Calculations on carbon replacing nitrogen in 4H-aluminum nitride (position 2a, x/a = 0, y/b = 0, z/c = 0.31) with r2SCAN with HSE06 band edges yield an emission FWHM at room temperature for electron capture in charge state 0 of 0.62 eV.

Calculations on an arsenic interstitial in CuAu-ordered GaAlAs2 with DFT-HSE06 yield an emission FWHM at room temperature for electron capture in charge state 0 of 0.27 eV.

Calculations on nitrogen replacing oxygen in calcium bismuth gallium oxide (Ca2BiGaO6) (P21/c, No. 14) (4e Wyckoff site, (x, y, z) = (0.36, 0.21, 0.05)) with r2SCAN with HSE06 band edges yield a photoluminescence linewidth at room temperature for recombination of a valence-band hole with the defect in charge state -1 of 0.54 eV.

Calculations on an yttrium vacancy in yttrium thiophosphate (YPS4) (I41/acd, No. 142) (position 8a, x/a = 0, y/b = 0.25, z/c = 0.38) with r2SCAN with HSE06 band edges (remark: further charges may be stable) yield an emission FWHM at room temperature for electron capture in charge state -2 of 0.39 eV.

With DFT-HSE06, we obtain for nitrogen replacing oxygen in strontium indate (SrIn2O4) (Pnma, No. 62) (Wyck. 4c, x/a = 0.29, y/b = 0.25, z/c = 0.83) (remark: further charges may be stable) a photoluminescence linewidth at room temperature for recombination of a valence-band hole with the defect in charge state -1 of 0.57 eV.

With r2SCAN with HSE06 band edges, we obtain for erbium replacing magnesium in magnesium beryllium selenide (MgBeSe2) (I-42d, No. 122) (remark: further charges may be stable) a photoluminescence linewidth at room temperature for recombination of a valence-band hole with the defect in charge state 0 of 0.28 eV.

With r2SCAN with HSE06 band edges, we obtain for a zinc vacancy in Sr2Zn2O2SeS (P3m1, No. 156) (Wyckoff position 1c at (2/3, 1/3, 0.26)) an emission FWHM at room temperature for electron capture in charge state -1 of 0.44 eV.

Calculations on a hydrogen vacancy in calcium tartrate (C4H4CaO6) (C2/c, No. 15) (site (0.23, 0.22, 0.89), multiplicity 8, Wyckoff letter f) with r2SCAN+rVV10 with HSE06 band edges yield a photoluminescence linewidth at room temperature for recombination of a valence-band hole with the defect in charge state -1 of 0.92 eV.

Calculations on Mn on Mg's site in Mg2Al2Se5 (P-3m1) with r2SCAN+rVV10 with HSE06 band edges yield an emission FWHM at room temperature for electron capture in charge state +1 of 0.37 eV.

With r2SCAN with HSE06 band edges, we obtain for Ca vacancy in Ca5Si2N6 (C2/m) (site 4h at 0 0.24 0.5) an emission FWHM at room temperature for electron capture in charge state -1 of 0.54 eV.

Calculations on Mg on Sc's site in Sr2ScSbO6 (P21/c) with r2SCAN with HSE06 band edges yield an emission FWHM at room temperature for electron capture in charge state 0 of 0.65 eV.

With r2SCAN with HSE06 band edges, we obtain for nickel replacing scandium in pyrochlore-type scandium disilicate an emission FWHM at room temperature for electron capture in charge state 0 of 0.60 eV.